Computed values

* Hf2ZrTiO8 (P2, No. 3): PBE average high-frequency dielectric constant 4.739, isotropically averaged refractive index n(λ → ∞) 2.177